Simulation summary

ωB97X-D3(BJ) run on gaseous GaMe(NEt2)⁻, singlet, anion of: (diethylamido)(methyl)gallium finished: Hirshfeld partial charge on gallium = -0.15 e, methyl ligand charge (Hirshfeld) = -0.38 e, q_Hirshfeld(NEt2) = -0.47 e
ωB97X-D3(BJ) run on gaseous GaMe2(iPr)⁺, doublet, cation of: isopropyldimethylgallium finished: Hirshfeld partial charge on gallium = 0.65 e, net charge on each methyl ligand from Hirshfeld population analysis = -0.01 e, isopropyl Hirshfeld charge = 0.36 e, Hirshfeld spin population on the Ga atom = 0.15, Hirshfeld ρ_s per Me ligand = 0.05, Hirshfeld spin population on the isopropyl ligand = 0.76
ωB97X-D3(BJ) run on gaseous GaHMe2⁺, doublet, cation of: hydridodimethylgallium finished: Hirshfeld partial charge on gallium = 0.72 e, Hirshfeld charge of the monatomic H ligand on the Ga center = -0.03 e, least positive partial charge on a single methyl ligand from Hirshfeld population analysis = 0.04 e, most positive Hirshfeld partial charge among the CH3 ligands = 0.27 e, Hirshfeld spin population on the Ga atom = 0.17, Hirshfeld spin on the terminal H bound directly to the central Ga = 0.03
ωB97X-D3(BJ) run on gaseous GaMe2(OEt)⁺, doublet, cation of: ethoxodimethylgallium finished: Hirshfeld partial charge on gallium = 0.66 e, net charge on each methyl ligand from Hirshfeld population analysis = -0.01 e, Hirshfeld charge of the OEt ligand = 0.36 e, Hirshfeld spin population on the Ga atom = 0.01, Hirshfeld ρ_s per Me ligand = 0.02, ethoxy group spin population (Hirshfeld) = 0.95